Within PBEsol, Al3CuPt4 [Fmmm] (remark: doubtful: it relaxed to a cell whose proportions differ from the given one's by over 8%) is found to have a formation energy of -0.86 eV per atom.
a CdPb3S2Se2(10-10) slab [R-3m] (3.6 Å film) was studied in r2SCAN+rVV10, where its calculated band gap equals 0.29 eV.
Within r²SCAN, the (11-20) surface of In3Ga2P4Sb [R3m] (4.1 Å film) is found to have a surface energy of 0.44 J/m².
Within r²SCAN, a copper-on-iridium substitution in SnIrY [Pnma] (1 in 8) is found to have a lattice constant a of 7.079 Å, a lattice constant b of 4.531 Å, a lattice constant c of 7.950 Å, a mean distance from the doped site to its 9 nearest neighbours of 2.962 Å and a change in volume per atom of 0.226 %.
InTlF3 [I4/mmm] was studied in r²SCAN, where its volume equals 18.6 Å³ per atom.
The (110) surface of AgSnSb [F-43m] (4.8 Å film) was studied in LAK, where its calculated band gap equals 0.00 eV.
Within HSEsol+SOC, a PdRuAs(110) slab [F-43m] (10.1 Å film) (remark: doubtful: it includes the strain energy of another functional's geometry) is found to have a surface energy of 1.67 J/m².
Within r2SCAN+rVV10, the (11-20) surface of CrMo3C2N2 [P3m1] (5.6 Å film) (remark: doubtful: it includes the strain energy of another functional's geometry) is found to have a surface energy of 3.18 J/m².
Neutral gallium on the arsenic site (site 1 of 3) in Ga3As2Sb [P-4m2] (24-atom cell, from the pure elements) was studied in OFR2 (remark: doubtful: it includes the strain energy of another functional's geometry), where its formation energy equals 1.60 eV.
Within HSE06+D3(BJ), a vanadium-on-titanium substitution in 1T-TiS2 (1 in 9) (remark: doubtful: it includes the strain energy of another functional's geometry) is found to have a substitution energy of 1.70 eV.
Within PBEsol, an yttrium-on-lanthanum substitution in InRh2La2 [P4/mbm] (1 in 12) is found to have a substitution energy of -0.07 eV.
Within BEEF-vdW, CuRh3 [R-3m] is found to have a density of states within about 0.2 eV of the Fermi level of 1.193 states/eV per atom and a mean Fermi velocity of 4.165 10⁵ m/s.
a Cu3NiCo(11-20) slab [R3m] (3.7 Å film) was studied in r²SCAN, where its calculated band gap equals 0.00 eV.
Within r2SCAN+SOC, GaCu2AgS4 [Pmn2_1] is found to have a density of states within about 0.4 eV of the Fermi level of 0.648 states/eV per atom.
CoMn4Te6 [R-3] was studied in HSE06, where its calculated band gap equals 0.00 eV.
Within PBEsol, Ag2CuZn3 [Cmmm] is found to have a volume of 14.2 Å³ per atom.